First-principles data

compound  symmetry  case  functional  remark  result
antifluorite sodium sulfide  Fm-3m, No. 225  -  GGA-PBE  -  lowest optical phonon frequency at Γ (imaginary shown as negative) 181.8 cm-1; mean electronic dielectric constant ε_∞ 3.485
rocksalt lanthanum arsenide  -  uniaxial [111] strain of +1%  GGA-PBE  -  lowest optical phonon frequency at Γ (imaginary shown as negative) 119.0 cm-1
2H-ScCuO2  P63/mmc, No. 194  -  GGA-PBEsol  -  lowest optical phonon frequency at Γ (imaginary shown as negative) 50.30 cm-1
monoclinic NaYC2O6  C2, No. 5  -  MACE-MPA-0 (machine-learned potential)  -  lowest optical phonon frequency at Γ (imaginary shown as negative) 96.80 cm-1
double perovskite strontium magnesium tungstate  I4/m, No. 87  -3% biaxial strain parallel to (001), zero out-of-plane strain  r²SCAN  -  lowest optical phonon frequency at Γ (imaginary shown as negative) 100.5 cm-1; mean electronic dielectric constant ε_∞ 4.110; direction-averaged n(0) 2.027; extraordinary minus ordinary refractive index 0.017
rocksalt scandium nitride  Fm-3m, No. 225  shear strain of +3.38% between the [110] and [001] directions  PW91  -  lowest optical phonon frequency at Γ (imaginary shown as negative) 280.9 cm-1
cubic Au2Na  Fd-3m, No. 227  same cell size and shape as Au2Bi  MACE-MPA-0 (machine-learned potential)  -  lowest optical phonon frequency at Γ (imaginary shown as negative) 50.28 cm-1
cubic SrHfO3  Pm-3m  -  GGA-PBEsol  doubtful  lowest optical phonon frequency at Γ (imaginary shown as negative) -33.84 cm-1
trigonal ordered AlP0.25As0.5Sb0.25  P3m1, No. 156  -  GGA-PBEsol  -  lowest optical phonon frequency at Γ (imaginary shown as negative) 44.59 cm-1
tetragonal ThPd4Al8  I4/mmm, No. 139  -  PET-OMat-S (machine-learned potential)  -  lowest optical phonon frequency at Γ (imaginary shown as negative) 43.29 cm-1
tetragonal cadmium diarsenide  I4122, No. 98  +3% biaxial strain parallel to (001), zero out-of-plane strain  GGA-PBEsol  -  lowest optical phonon frequency at Γ (imaginary shown as negative) 49.29 cm-1
hcp copper  -  -  GGA-PBEsol  -  lowest optical phonon frequency at Γ (imaginary shown as negative) 112.6 cm-1